Computed values

1. InGaAlN$_3$ in #115, ordered, space group Pmm2, 40% unlike pairs: HSE06 (remark: doubtful: it includes the strain energy of another functional's geometry) energy difference ΔE with respect to the Pmm2 arrangement having 60% dissimilar-atom pairs 3.315 meV atom⁻¹